Calculated properties

1. Co2 Hf3 Zn3 [P-62m, hexagonal]: r²SCAN crystal density 10.92 g/cc, energy above the convex hull of competing phases 55 meV per atom, cohesive energy (E_coh) 4.39 eV/atom, Fermi-level density of states 0.62 per eV per atom
2. Ba3P2O8(0001) grown on Ba3As2O8(0001): r2SCAN+rVV10 with HSE06 band edges valence band discontinuity ΔEv (positive if higher in the film) 0.224 eV, conduction band discontinuity ΔEc (positive if higher in the film) 1.01 eV
3. RuB2(100) on CaZn2P2(0001): r2SCAN+rVV10 (remark: this method failed a lab check: work of separation) work of separation W_sep 1.72 J m-2
4. ZrS3(001) grown on Al4CO4(110): r2SCAN+rVV10 with HSE06 band edges valence band discontinuity ΔEv (positive if higher in the film) -0.0288 eV, conduction band discontinuity ΔEc (positive if higher in the film) -3.27 eV
5. AlInP2(100) [zincblende (110)] grown on SiO2(100) [I-42d]: r2SCAN+rVV10 with HSE06 band edges valence band discontinuity ΔEv (positive if higher in the film) 3.82 eV, conduction band discontinuity ΔEc (positive if higher in the film) -1.82 eV
6. RbNdO2(10-14) grown on TiO2(110) [P42/mnm]: r2SCAN+rVV10 with HSE06 band edges (remark: 4f levels left out) valence band discontinuity ΔEv (positive if higher in the film) 0.265 eV, conduction band discontinuity ΔEc (positive if higher in the film) 1.68 eV
7. NiTe2(0001) on top of Bi2OS2(001): r2SCAN+rVV10 with HSE06 band edges (remark: this method failed a lab check: a barrier's change between two metals on one substrate) p-type Schottky barrier 0.899 eV
8. NdSe(100) on ZrAl3(001): r2SCAN+rVV10 work of separation W_sep 1.44 J m-2, minimum atom–atom distance between film and substrate 3.02 Å, contact potential difference (CPD) -1.73 eV
9. ZrN(100) on top of CaO2(001): r2SCAN+rVV10 with HSE06 band edges (remark: this method failed a lab check: a barrier's change between two metals on one substrate) n-type Schottky barrier 4.43 eV, p-type Schottky barrier 0.676 eV
10. I4/m XeIF7(112) on Pn-3m Cu2O(110): r2SCAN+rVV10 with HSE06 band edges valence band discontinuity ΔEv (positive if higher in the film) -2.46 eV, conduction band discontinuity ΔEc (positive if higher in the film) 0.285 eV
11. P63/m Nb3Se4(10-10) on I-42d SiO2(001): r2SCAN+rVV10 (remark: this method failed a lab check: work of separation) work of separation W_sep 1.44 J m-2
12. Fm-3m PaN(111) on Pn-3m Cu2O(111): r2SCAN+rVV10 with HSE06 band edges (remark: this method failed a lab check: a barrier's change between two metals on one substrate) n-type Schottky barrier 0.538 eV, p-type Schottky barrier 1.41 eV
13. I-4 Ti3Ge(100) on R3m NiS(11-20): r2SCAN+rVV10 work of separation W_sep 3.73 J m-2, minimum atom–atom distance between film and substrate 2.29 Å, contact potential difference (CPD) -2.01 eV
14. FeAl3Si2(100) on AuSn4(001): r2SCAN+rVV10 work of separation W_sep 1.53 J m-2, minimum atom–atom distance between film and substrate 2.46 Å, contact potential difference (CPD) 0.311 eV
15. P63/mmc Nb2AlC(0001) on Pnma GeS(100): r2SCAN+rVV10 with HSE06 band edges (remark: this method failed a lab check: a barrier's change between two metals on one substrate) n-type Schottky barrier 0.316 eV, p-type Schottky barrier 1.37 eV
16. Ag(100) on SrSe(100): r2SCAN+rVV10 minimum atom–atom distance between film and substrate 2.83 Å, interface dipole Δ 1.30 eV
17. Ti6O(0001) on SrAg5(0001): r2SCAN+rVV10 work of separation W_sep 2.94 J m-2, minimum atom–atom distance between film and substrate 2.82 Å, contact potential difference (CPD) 0.703 eV
18. TiSi2(010) [Fddd] on SrMg2As2(10-11): r2SCAN+rVV10 (remark: this method failed a lab check: work of separation) work of separation W_sep 1.02 J m-2
19. PtSe2 monolayer supported on Ca2N: r2SCAN+rVV10 with HSE06 band edges (remark: the sheet didn't stay whole; this method failed a lab check: a barrier's change between two contacts, against spectra) n-type Schottky barrier 0.830 eV, p-type Schottky barrier 0.911 eV
20. RbO(001) grown on CuInS2(101): r2SCAN+rVV10 with HSE06 band edges valence band discontinuity ΔEv (positive if higher in the film) 0.00501 eV, conduction band discontinuity ΔEc (positive if higher in the film) 2.32 eV
21. SmSI(0001) grown on Si(111): r2SCAN+rVV10 with HSE06 band edges (remark: 4f levels left out) valence band discontinuity ΔEv (positive if higher in the film) -1.55 eV, conduction band discontinuity ΔEc (positive if higher in the film) 0.511 eV
22. F-43m AlAs(100) on P43212 ZnP2(001): r2SCAN+rVV10 work of separation W_sep 0.668 J m-2, minimum atom–atom distance between film and substrate 2.34 Å, interface dipole Δ 0.802 eV
23. ScAl3N4(010) [wurtzite (11-20)] on SiSe2(100): r2SCAN+rVV10 work of separation W_sep 0.315 J m-2, minimum atom–atom distance between film and substrate 2.72 Å, interface dipole Δ 0.180 eV
24. MgGeN2(100) grown on ZrSe2(0001): r2SCAN+rVV10 with HSE06 band edges valence band discontinuity ΔEv (positive if higher in the film) -1.03 eV, conduction band discontinuity ΔEc (positive if higher in the film) 2.29 eV
25. InP(110) on Mg3Nb6O11(01-12): r2SCAN+rVV10 work of separation W_sep 1.42 J m-2, minimum atom–atom distance between film and substrate 2.28 Å, interface dipole Δ 1.03 eV
26. monolayer α-In2Se3 (octahedral In down) on Ti3C2Cl2: r2SCAN+rVV10 unrelaxed work of separation W_sep 0.272 J m-2, interlayer distance 3.42 Å, WF of the contact 4.27 eV, VL shift on addition of the two-dimensional layer -0.334 eV
27. Cu(100) on FeS2(100): r2SCAN+rVV10 (remark: this method failed a lab check: work of separation) work of separation W_sep 1.76 J m-2
28. CuGaO2(11-20) grown on TcP3(100): r2SCAN+rVV10 with HSE06 band edges valence band discontinuity ΔEv (positive if higher in the film) -0.0713 eV, conduction band discontinuity ΔEc (positive if higher in the film) 1.42 eV
29. Fe(111) on Ag2BaSnS4(010): r2SCAN+rVV10 minimum atom–atom distance between film and substrate 2.28 Å, interface dipole Δ -0.909 eV
30. R3m InSe(0001) on Fd-3m Si(111), fit 2: r2SCAN+rVV10 minimum atom–atom distance between film and substrate 2.28 Å
31. hexagonal GaN(11-20) on ZnGa2S4(100): r2SCAN+rVV10 work of separation W_sep 0.420 J m-2, minimum atom–atom distance between film and substrate 2.43 Å, interface dipole Δ 0.801 eV
32. MgCl2/GeBi2Te4 bilayer: HSE06 with r2SCAN's spin-orbit shift computed energy gap of the top layer 7.44 eV